Simulation summary

Q: What does DFT-r2SCAN give for LiAsTeO6 [P-31c]?
A: The volume is 11 Å³/atom.

Task: estimate the DFT-r2SCAN result for AlReO4 [P21/c].
Answer: elongation of the equilibrium shape 1.18, flatness of the equilibrium shape 1.02, share of the equilibrium shape on its main form of face 27 %, mean surface energy of the equilibrium shape 1.71 J/m², formation energy of a 5 nm particle -2.240 eV per atom and sphericity of the equilibrium shape 0.95

Task: estimate the DFT-r2SCAN result for LaNi2Si2 [I4/mmm].
Answer: bulk modulus 124 GPa

Q: What does DFT-r2SCAN give for ZnAl31As31Po [R3m]?
A: The Debye mean of the sound speeds is 3.71 km/s, the highest sound speed in any direction is 6.23 km/s, the lowest sound speed in any direction is 2.77 km/s, the acoustic impedance of a polycrystal is 22.6 MRayl and the least lattice thermal conductivity at 300 K by Cahill's model is 0.78 W/(m K).